First-principles data

Compound; System; Functional; Remark; Binding energy of the Cu 2p3/2 photoemission line (zero at the Fermi level, calibrated using one measured line) [eV]; ΔBE(Cu 2p3/2) vs. the substrate peak [eV]; Cu 2p3/2 XPS shift due to initial-state effects, measured from the substrate's own peak [eV]; Final-state contribution to the Cu 2p3/2 core-level shift relative to the substrate peak [eV]
bare Cu(110); "surface Cu atom (bonded to 7 Cu, and to N of the adsorbate; 0.1 Å above the adsorbate-free surface's top heavy atom; one of 2 alike) beside the adsorbed product of the step SiMe3(NMe2) → SiMe3* + NMe2*, coverage 0.93 per nm²"; r2SCAN ΔSCF on r2SCAN+rVV10 geometries; "its lab check passed, but had no case like this; the product may have lower forms"; 932.31; -0.49; -0.48; -0.01